the reactant complex of the gas-phase ligand exchange GeH3Cl + AlH3 → GeH4 + AlH2Cl, singlet by ωB97X-D3(BJ) => S_rel (298 K, 1 bar, separated reactants as zero) -117.7 J/(mol K), Hirshfeld charge of the first reactant fragment 0.26 e
acac* → CH3C(O)CHC(CH2)O* + H* on the Ir(100) surface, acac: acetylacetonate by r2SCAN+rVV10//rev-vdW-DF2 (remark: not checked against measurements) => reaction energy with each species adsorbed separately -0.78 eV
rock-salt MgO, B on the Mg site neighboring Ga on the Mg site, charge +1, spin 1/2, about Cs symmetry, nucleus: B with 3 O at 1.53 Å and 3 Mg at 2.53 Å, part of the defect and with the most spin by hybrid DFT (HSE06) (remark: this charge is never the stable one; in a test radical the isotropic part was over 25% off the all-electron value) => isotropic hyperfine parameter a for ¹¹B 646 MHz, dipolar hyperfine coupling T of ¹¹B (A∥ = a_iso + 2T) 37.9 MHz
amorphous SiO2 (4.1 OH/nm²), etch step (*O)Si(OH)3 + H2O(g) → *OH + Si(OH)4(g) (H2O breaking the last Si-O back bond, with a neighbouring group of the surface as the proton's relay; once the site has reacted with 1 H2O), initial Si site coordination: 4 O at 1.61/1.62/1.63/1.64 Å, A_cell = 1.45 nm² by HSE06-D3(BJ)//r2SCAN+rVV10 (remark: not checked against measurements; one patch of a glass that a learned potential made; one site of one small amorphous model; the surface is metastable, as it has a lower form) => binding energy of the reactant on the surface before reaction (negative if bound) -0.74 eV
one V adatom on free-standing monolayer 1H-MoS2 with one Mo replaced by Nb by RPBE on r2SCAN+rVV10 geometries (remark: the same calculation in r2SCAN+rVV10 missed its lab check) => E_ads at the most favorable site, referenced to the isolated atom, positive for binding 3.26 eV, transition-state energy for penetration relative to the free atom 0.26 eV, lowest-energy-site energy with respect to an adatom on the pristine monolayer -1.24 eV, energy relative to an adatom on the pristine sheet at the transition state for passing through 2.28 eV
bimolecular gas-phase exchange WOF4 + AlI3 → WOF3I + AlFI2 by CCSD(T)//ωB97X-D3(BJ) (remark: not checked against measurements) => enthalpy change from reactants to products at 298 K 0.6 kJ mol⁻¹
SiO2 on Si0.75Ge0.25(001) coherently strained to Si, Si dangling bond (backed by two Si and one Ge, a model of the Pb1 centre) with added O near the interface, 1.0 angstroms inside the Si0.75Ge0.25 from interface 1 by DFT (r2SCAN) (remark: one site in one model; one charge is only metastable; a lower structure may be missing; the passivant also bonds to other atoms; its rebonding leaves an atom further out short of a bond; its depth differs with its charge; the same calculation in HSE06 missed its lab check) => defect transition level (+1/0) above EV of Si0.75Ge0.25 -0.22 eV
O3 on the bare TiC(100) surface, coverage 0.82 × 10¹⁴ cm⁻², molecular state by vdW-DF2 (remark: the same calculation in r2SCAN+rVV10 missed its lab check; at best metastable, as a reacted form is lower in r2SCAN+rVV10) => E_slab+ads − E_slab − E_ads,free -2.56 eV
amorphous Hf0.5Zr0.5O2 on amorphous SiO2, O vacancy (charge 0; 3.1 Å into the amorphous SiO2 from the interface; nearest its centre are Si at 1.4 Å, Si at 1.4 Å and O at 2.2 Å) in a stack by PBEsol on HSE06 geometries (remark: atoms' shifts narrowly missed their lab check; one small model of the interface) => defect-induced chemical shift of the silicon 2p binding energy (initial state, one atom, lower-valued of 2 environments at 1.4 Å from the defect centre) -0.10 eV, initial-state Si 2p core-electron binding energy shift (ΔCEBE) induced by the defect on one atom lying 1.4 Å from its centre, the higher in value of 2 classes at that radius 0.04 eV, initial-state contribution to the defect-induced O 1s binding-energy shift of an atom 2.2 Å from the defect's center 0.20 eV, initial-state contribution to the defect-induced O 1s binding-energy shift of an atom 2.5 Å from the defect's center 0.01 eV, defect-induced O 1s BE shift without final-state effects (one atom 2.6 Å from the defect center, 3rd highest signed value of the 3 site types there) -0.04 eV, defect-induced initial-state O 1s binding-energy shift for one atom 2.6 Å from the defect center (2nd highest value among 3 site types at that distance) 0.07 eV
reaction Mo(CH2CHCH2)Cp(CO)2* → Mo(cyclo[CCHCHCHCH])(CH2CHCH2)(CO)2* + H* on Mo(110) precovered with 9.1 CO per nm², periodic surface cell of 1.75 square nanometres by optB88-vdW//rev-vdW-DF2 (remark: the same calculation in rev-vdW-DF2 missed its lab check on clean surfaces' barriers; the barrier may be far too high, as the path may not begin at the reactant's lowest pose; any barrier to entering the layer is left out) => ETS − E(gas-phase reactant) -0.30 eV
interstitial O near the interface of amorphous HfO2 on amorphous In2O3, 6.9 Å into the amorphous In2O3 from interface 1, bonded to 2 O at charge +2, bonded to 4 In at charge -2 by HISS (remark: one site in one model; its depth differs with its charge; the same calculation in HSE06 missed its lab check) => defect effective U parameter centered on charge state +1 -0.37 eV, defect effective U parameter centered on charge state 0 1.71 eV, defect effective U parameter centered on charge state -1 -1.69 eV
amorphous In-Ga-O with In:Ga = 1:2, Ga atom (bonded to 5 O at 1.86 to 2.02 Å), quenched structure 3, no defects by DFT (r2SCAN) (remark: such values missed their lab check; a learned potential made the glass) => ⁷¹Ga NMR quadrupolar coupling parameter C_Q 26.3 MHz, asymmetry ηQ of the quadrupole coupling tensor 0.78